* amorphous InGaZnO4 of low density (4.75 g/cm³), Ga atom (bonded to 4 O; 3.03 Å from the defect) at interstitial H (charge -1; as H on metal; nearest metals Ga at 1.6 Å, In at 2.3 Å, Zn at 2.7 Å, Ga at 3.0 Å and Ga at 3.0 Å): r²SCAN (remark: such values missed their lab check; a learned potential made the glass; usually not the lowest form at this charge; includes a lasting rearrangement of the glass) ⁷¹Ga quadrupolar coupling constant C_Q -5.8 MHz, quadrupolar asymmetry parameter η_Q 0.81